crystal	symmetry	case	theory	result
BaSb2Te4	-	two-dimensional crystal	PBEsol	calculated band gap Eg 0.79 eV
Pt3PdGeSi3	Pm	-1% biaxial strain in the (100) plane	PET-OMAD-S (machine-learned potential)	V/N 15.0 Å³ per atom